Calculated properties

When BaPtAs (space group P-6m2) is calculated with r2SCAN, the formation energy is -1.14 eV atom⁻¹.